PBEsol on HSE06 geometries predicts that W on Ga's site in zinc-blende GaAs (F-43m) (charge 0, spin 1/2, about D2d symmetry, nucleus: As with 4 Ga at 2.45 to 2.46 Å, 4.7 Å from the atom with the most spin, mean of 4 alike) (remark: the ground state is unsure; the isotropic part lacks core polarization; in a test radical the isotropic part was over 25% off the all-electron value) has an isotropic ⁷⁵As hyperfine coupling a of 6.00 MHz and an axial ⁷⁵As hyperfine coupling b (A∥ = a + 2b) of 0.78 MHz.